DFT results

silicon nitride [P63/m], β-Si3N4 prototype, balanced biaxial tensile strain in (0001), Poisson relaxation allowed along the normal
functional: r²SCAN
small-strain biaxial modulus: 594 GPa

rhodium [Fm-3m], stretched equally in all directions within (100), thickness unconstrained
functional: r²SCAN
small-strain biaxial modulus: 476 GPa

molybdenum disilicide [I4/mmm], C11b structure, equibiaxial tension in the (001) plane, out-of-plane stress relaxed
functional: r²SCAN
small-strain biaxial modulus: 501 GPa

GaN [P63mc], wurtzite structure, in biaxial tension in (11-20), equal strains in the plane, free along its normal
functional: r²SCAN
small-strain biaxial modulus: 401 GPa

ruthenium aluminide [Pm-3m], stretched equally in all directions within (110), thickness unconstrained
functional: r²SCAN
small-strain biaxial modulus: 425 GPa

tungsten disilicide [I4/mmm], C11b structure, equibiaxial tension in the (110) plane, out-of-plane stress relaxed
functional: r²SCAN
small-strain biaxial modulus: 617 GPa

silica [P3121], α-quartz prototype, biaxial tensile loading, ε_xx = ε_yy, σ_zz = 0, z ⊥ (0001)
functional: r²SCAN
small-strain biaxial modulus: 92.0 GPa

molybdenum [Im-3m], stretched equally in all directions within (111), thickness unconstrained
functional: r²SCAN
small-strain biaxial modulus: 403 GPa